Simulation summary

* calcium ferrite (CaFe2O4) (P2/m, No. 10): r²SCAN heat of formation -2.0 eV/atom [observed: CaFe2O4 (Pnma): formation enthalpy = -363.37 kcal/mol (298 K)]